Computed values

K2TaNbO6 [I4mm] / r²SCAN-L / mixing energy relative to KNbO3 and KTaO3 in the P4mm structure 2.516 meV atom⁻¹